## MgZn2O3 (space group I-4m2), -0.5% biaxial strain in the (100) plane
PET-MAD-S 1.6 (machine-learned potential) results
ΔE vs. the undeformed cell: 0.446 meV/atom
average in-plane normal stress (+ tensile, − compressive): -1.175 GPa

## CuPt-ordered Ga$_{0.5}$Al$_{0.5}$As
PBE+D3(BJ) results
remark: without LO-TO splitting
maximum zone-center phonon frequency (no LO-TO splitting): 365 cm^-1